First-principles data

Task: estimate the RPBE on r2SCAN+rVV10 geometries result for Al adatom on free-standing single-layer 1T-PtSe2 with a V_Pt monovacancy (remark: the same calculation in r2SCAN+rVV10 missed its lab check).
Answer: ETS (through-sheet penetration, free atom = 0) -1.81 eV and saddle-point energy for permeation through the sheet, relative to an adatom on the pristine sheet -0.37 eV

Q: What does HSE06+rVV10 on r2SCAN+rVV10 geometries give for one Mo atom on a free-standing graphene membrane with a F-terminated nanopore made by removing one six-membered ring, with 6 rim atoms bearing one F each (remark: the same calculation in r2SCAN+rVV10 missed its lab check; the highest hop lies on one face, not in the crossing)?
A: The ETS (through-sheet penetration, free atom = 0) is 0.59 eV and the saddle-point energy for permeation through the sheet, relative to an adatom on the pristine sheet is 0.86 eV.

Task: estimate the rev-vdW-DF2 on r2SCAN+rVV10 geometries result for single Hf atom on suspended single-layer 1T-PtS2 with one V_S in the top face (remark: the same calculation in r2SCAN+rVV10 missed its lab check).
Answer: ETS (through-sheet penetration, free atom = 0) -4.49 eV and saddle-point energy for permeation through the sheet, relative to an adatom on the pristine sheet 1.03 eV

Q: What does HSE06-D3(BJ) on r2SCAN+rVV10 geometries give for unsupported single-layer h-BN containing one N monovacancy (V_N) with a single O atom on it (the relaxed defect's two sides differ, and one is called the upper) (remark: r2SCAN+rVV10 missed the one such barrier measured; partly strain, at r2SCAN+rVV10's lattice constant)?
A: The relative energy ΔE at the permeation TS (vs. free atom) is -8.96 eV, the energy relative to ½ O2 (at the transition state for passing through) is -6.28 eV and the energy relative to an adatom on the pristine sheet (at the transition state for passing through) is -7.56 eV.